First-principles data

## NbTi₂B₄(100) surface (Immm), 7.6 Å film
HSE12+SOC results
work function: 3.96 eV

## greenockite (cadmium sulfide), substitutional iron impurity at the cadmium site (Fe_Cd), 1 in 18
r2SCAN results
cell parameter a: 4.144 Å
c: 6.739 Å
average nearest-neighbor distance at the 4-coordinate dopant site: 2.364 Å
ΔV_atom/V_atom: -1.371 %

## ZnCa(112̄0) surface (R3̄m), 4.3 Å film
HSE06 results
DOS within ~0.2 eV of EF: 0.707 states/eV per atom

## CrRbSe₂(112̄0) surface (P3̄m1), 7.6 Å film
mBEEF results
remark: doubtful: it includes the strain energy of another functional's geometry
surface energy γ: 0.37 J/m²

## B2 RuV, substitutional silicon impurity at the vanadium site (Si_V), 1 in 16
r2SCAN results
substitution energy E_sub: -1.74 eV

## Cu4Ga3AlO8 (P2/m), Ag substituting for Cu (site 1 of 2), 1 in 8
PBEsol results
substitution energy E_sub: 0.52 eV

## plutonium ditelluride (P4/nmm)
PBEsol results
atomic volume: 27.7 Å³ per atom

## AuNbS3 (P21/m)
rVV10 results
lowest zone-centre optic mode frequency (negative when imaginary): 29.63 cm-1

## MnLi₂F₅ (P1̄), substitutional oxygen impurity at the fluorine site (O_F) (next to 2 Li and 2 Mn), 1 in 20
r2SCAN+rVV10 results
M_tot per cell: 1 Bohr magnetons
highest spin moment of any atom: 3.420 Bohr magnetons

## Ga4Al2In2Te3SeS4 (Cm)
r2SCAN+D3(BJ) results
reciprocal of the direction-averaged inverse hole effective mass: 0.294 m₀

## Zn₂RuSc₂(101) surface (I4/mmm), 9.4 Å film
r2SCAN results
surface energy γ: 1.82 J/m²

## ZnCaGe (P31m), neutral calcium on the germanium site (Ca_Ge) (3-fold site), 27-atom cell, from the pure elements
r2SCAN results
formation energy: 4.22 eV

## ScKSe₂(112̄0) surface (P3̄m1), 13.7 Å film
N12-SX results
calculated Eg^dir: 2.437 eV

## Ni₆CoSb (P4/mmm)
r2SCAN results
DOS within ~0.4 eV of EF: 0.878 states/eV per atom
spin polarization near EF: -61.16 %
highest spin moment of any atom: 2.081 Bohr magnetons

## Ag₄Mg₇Ca₃ (C2/m), neutral interstitial magnesium (Mgᵢ), 42-atom cell, from the pure elements
HSE06 results
remark: doubtful: it includes the strain energy of another functional's geometry
formation energy: 0.80 eV

## Sc₂SbS(112̄0) surface (R3m), 3.7 Å film
HSEsol results
DOS within ~0.2 eV of EF: 0.425 states/eV per atom